Compound & Case & Theory & Remark & Nuclear quadrupole coupling constant C_Q of ¹⁷O [MHz] & Asymmetry parameter of the nuclear quadrupole interaction \\
\hline
amorphous InGaZnO4 & O atom (bonded to 2 In and 1 Ga; 3.44 Å from the defect) at an O vacancy (charge +2; the missing O was bonded to 2 Ga and 1 Zn; nearest metals Ga at 1.6 Å, Zn at 1.9 Å, Zn at 2.5 Å, Ga at 2.8 Å and Zn at 3.1 Å) & r2SCAN & such values missed their lab check; a learned potential made the glass; includes a lasting rearrangement of the glass; the sign means little, as η is near 1 & 3.74 & 0.94 \\